{"compound": "Ba6MgPbO2", "space_group": "Fm-3m", "method": "DFT (PBEsol)", "remark": "doubtful", "excess enthalpy over a mechanical mixture of Pm-3m Ba3MgO and Pm-3m Ba3PbO [meV/atom]": 25.42}